Calculated properties

At the ωB97M-V/SMD//B3LYP-D4 level, the third TS of the aqueous Ga(OH)<sub>2</sub>(H<sub>2</sub>O)-AsH<sub>2</sub> + HF reaction (Ga-As bond-breaking pathway, cluster model of GaAs) (2 further explicit waters, etchant at 1 mol/L, a path on which the metal first binds the new group; at this point: Ga-As breaks) shows a Wiberg bond index of the Ga–As bond to the leaving group of 0.08, an intrinsic atomic orbital (IAO) charge on the Ga center of 1.40 e and a partial charge on the leaving arsenic from intrinsic atomic orbital analysis of 0.13 e.